As (space group Cmce), sheet, 1 layer by r2SCAN → ionization potential (IP) 4.29 eV
Al5GaSe6, sheet by PBE+D3(BJ) (remark: doubtful) → ionization potential (IP) 5.39 eV
quartz (SiO2) (space group P3_221), (0001) slab, 9.1 Å film by PBEsol+D3 → ionization potential (IP) 8.37 eV; vs measured: SiO2 (amorphous): ionisation energy 9.4 eV
zinc-blende Si0.5Ge0.5, (110) slab, 7.9 Å film, hydrogen-capped by PBEsol → ionization potential (IP) 4.56 eV
nickel tungsten oxide NiWO4 (space group P2/c), (001) slab, 4.9 Å film by HSE06 → ionization potential (IP) 8.25 eV
ordered Sb2S1.5Se1.5, two-dimensional (2D) nanosheet by rVV10 → ionization potential (IP) 5.31 eV
WSSe (space group Cm), sheet, 3 layers by r²SCAN+D3(BJ) (remark: doubtful) → ionization potential (IP) 5.17 eV
hafnium oxide HfO2, slab model of the (001) surface, about 10 Å thick by PBEsol → ionization potential (IP) 7.29 eV
SnSi2 (space group Imma), (110) surface, 3.9 Å film, hydrogen-capped by rev-vdW-DF2 → ionization potential (IP) 5.72 eV
ZrSSe (space group P3m1), two-dimensional (2D) nanosheet, 2 layers by LDA (remark: doubtful) → ionization potential (IP) 5.94 eV
ZnSiN2 (space group P3m1), (11-20) surface, 7.6 Å film by PBEsol+D3(BJ) → ionization potential (IP) 5.23 eV
beta-GaS (space group P63/mmc), sheet, 3 layers by r²SCAN+D4 → ionization potential (IP) 6.08 eV; vs measured: GaS (P63/mmc): ionisation energy 6.5 eV